First-principles data

α-cristobalite SiO2(101) with 4.9 F per nm², C atom (in CF2; bonded to 2 F, and to F and Si of the surface) of reacted CF2 (turned into CF3 (with F from the slab, on Si)), coverage 0.61 per nm² / r2SCAN ΔSCF on r2SCAN+rVV10 geometries (remark: not checked against measurements; other products may be lower) / C 1s BE shift from C with 2 bonded F neighbors in CF2 vapor: -0.61 eV / initial-state term of ΔEB(C 1s) relative to C attached to 2 F in CF2 gas: 1.44 eV / C 1s final-state shift (screening part only) vs. C bonded to 2 F in CF2(g): -2.05 eV